Computed values

(101)-oriented alpha-cristobalite SiO2 with 4.9 Q3 Si-OH surface sites per nm², band of the symmetric C-H stretch of CH3 bonded to In (2 modes per cell) at the reacting site after the step Hf-O-H* + InMe3 → Hf-O-InMe2* + CH4 (earlier: HfCl4 binds at O-H and loses Cl as HCl, then H2O replaces the grafted group's Cl with OH, releasing HCl (three times)), 1.6 nm² cell by r2SCAN+rVV10 (remark: such values missed their lab check in r2SCAN+rVV10; the product may have lower forms) -> harmonic freq. (intensity-weighted avg.) 3029 1/cm, 0→1 transition wavenumber (Morse oscillator estimate) 2901 1/cm, harmonic band position after H → D exchange 2170 1/cm